Simulation summary

[r²SCAN] Zr4C2Se (R-3m): μ_0M = 0.030 T, spin polarization of the density of states at the Fermi level = 73 %
[r2SCAN+U] HfCr₂KO₈ (C2/m, monoclinic): μ_0M = 0.059 T
[r²SCAN] Al₃Ag₂La₂ (Cmcm, orthorhombic): μ_0M = 0.030 T, spin polarization of the density of states at the Fermi level = 20 %
[r²SCAN] CaEuO₂H₂Br₂ (P3m1, trigonal): μ_0M = 0.55 T
[r²SCAN] SrKF₄ (I4₁/amd, tetragonal): μ_0M = 0.11 T, spin polarization of the density of states at the Fermi level = -100 %
[r²SCAN] ZnNi₇Fe₄ (P1̄, triclinic): μ_0M = 1.39 T, spin polarization of the density of states at the Fermi level = -55 %
[r²SCAN] Ba4RhBi (C2/c): μ_0M = 0.013 T, spin polarization of the density of states at the Fermi level = -23 %
[r²SCAN] AlSrBa (I4mm, tetragonal): μ_0M = 0.030 T, spin polarization of the density of states at the Fermi level = 34 %
[r²SCAN] CrInSeF₂ (P4/mmm, tetragonal): μ_0M = 0.49 T, spin polarization of the density of states at the Fermi level = 52 %
[r2SCAN+U] MnAgP₂O₇ (P2₁/c, monoclinic): μ_0M = 0.36 T
[r²SCAN] CuNi₃Mg₄ (P4/mmm, tetragonal): μ_0M = 0.066 T, spin polarization of the density of states at the Fermi level = -5 %
[r²SCAN] U₂Li₃NaSe₆ (C2/m, monoclinic): μ_0M = 0.16 T, spin polarization of the density of states at the Fermi level = 100 %
[r²SCAN] Cr3Rh2Ir3 (Immm): μ_0M = 0.24 T, spin polarization of the density of states at the Fermi level = 17 %
[r²SCAN] NiBaIO₆ (P312, trigonal): μ_0M = 0.089 T
[r2SCAN+rVV10] NpTl₂KBr₆ (P2₁/c, monoclinic): μ_0M = 0.13 T
[r²SCAN] double perovskite EuBa₂SbO₆: μ_0M = 0.45 T
[r²SCAN] Fe₈ScY₃ (R3m, rhombohedral): μ_0M = 0.88 T, spin polarization of the density of states at the Fermi level = -70 %
[r2SCAN+U] PuFeLiO₆ (P4₂nm, tetragonal): μ_0M = 0.57 T
[r²SCAN] Co₃S₈ (R3̄, rhombohedral): μ_0M = 0.071 T, spin polarization of the density of states at the Fermi level = 100 %
[r²SCAN] CrFeGeSe₄ (P4₁22, tetragonal): μ_0M = 0.48 T, spin polarization of the density of states at the Fermi level = -7 %
[r²SCAN] Mg3FePd12 (P4/mmm): μ_0M = 0.24 T, spin polarization of the density of states at the Fermi level = -28 %
[r²SCAN] Fe8Co2Ge (C2/m): μ_0M = 2.24 T, spin polarization of the density of states at the Fermi level = -34 %
[r²SCAN] CuMn4PaS8 (R3m): μ_0M = 0.33 T, spin polarization of the density of states at the Fermi level = 100 %
[r²SCAN] hexagonal close-packed Pd: μ_0M = 0.33 T, spin polarization of the density of states at the Fermi level = -81 %
[r2SCAN+U] Cu₃Sr₂O₄Br₂ (I4/mmm, tetragonal): μ_0M = 0.058 T
[r2SCAN+rVV10] YLa₂Sb₂ (P4/mbm, tetragonal): μ_0M = 0.058 T, spin polarization of the density of states at the Fermi level = 58 %
[r²SCAN] Y2Ni4Ga3Si (P-4m2): μ_0M = 0.045 T, spin polarization of the density of states at the Fermi level = 5 %
[r2SCAN+rVV10] Fr2NaNpCl6 (Fm-3m): μ_0M = 0.15 T
[r²SCAN] NbFeNi2 (I4/mmm): μ_0M = 0.52 T, spin polarization of the density of states at the Fermi level = -45 %
[r2SCAN+rVV10] NbNa₂Br₆ (R3̄, rhombohedral): μ_0M = 0.044 T
[r²SCAN] τ-boride Co₂₁Zr₂B₆: μ_0M = 1.09 T, spin polarization of the density of states at the Fermi level = -63 %
[r²SCAN] Ca₃Ba₅ (P4/mmm, tetragonal): μ_0M = 0.008 T, spin polarization of the density of states at the Fermi level = 4 %